Q: What does GGA-PBE give for ZrWSi₄ [F222, #22] (on the lattice of TiWSi4)?
A: The density of states within about 0.2 eV of the Fermi level is 0.284 states/eV per atom.

Q: What does MACE-MPA-0 (machine-learned potential) give for Zr₂InC MAX phase [P6₃/mmc, #194] (-1.5% biaxial strain in the (0001) plane)?
A: The volume is 18 Å³/atom.

Task: estimate the PET-OMat-S (machine-learned potential) result for ScPb₂SbO₆ [P4/mmm, #123] (P4/mmm order with 33% unlike pairs).
Answer: volume 14 Å³/atom

Q: What does GGA-PBE give for GaAl2Sb3 [I-4m2]?
A: The mean electron effective mass is 0.08 m_e.